Simulation summary

compound, system, functional, remark, ⁶⁷Zn isotropic hyperfine parameter A_iso [MHz], ⁶⁷Zn hyperfine tensor eigenvalue closest to zero [MHz], intermediate-magnitude principal value of the ⁶⁷Zn hyperfine tensor [MHz], ⁶⁷Zn hyperfine coupling Azz (largest-magnitude principal value) [MHz]
a-In–Ga–Zn–O with cation ratio In:Ga:Zn = 1:3:6, "Zn atom (neighbours O at 1.84, 1.90 and 1.98 Å; nearest metal Ga at 2.68 Å; 2.21 Å from the defect) at an O vacancy (charge +1; the missing O was bonded to 2 Ga and 2 Zn; nearest metals Ga at 1.8 Å, Zn at 2.2 Å, Zn at 2.4 Å, Ga at 3.0 Å and Zn at 3.1 Å)", LAK on r²SCAN geometries, not checked against measurements; a learned potential made the glass; it may ionize in a larger cell; the isotropic part lacks core polarization; this form is never the stable one in HSE06, 12.1, 5.9, 8.0, 22.4